Simulation summary

ScAl$_{2}$InO$_{6}$ (Cm) was studied in SCAN, where its ΔH$_{f}$ equals -3.0 eV atom⁻¹.
HfSnO$_{4}$(100) surface (Cmmm) (6.8 Å film) was studied in PBEsol, where its valence band maximum below the vacuum level equals 7.7 eV.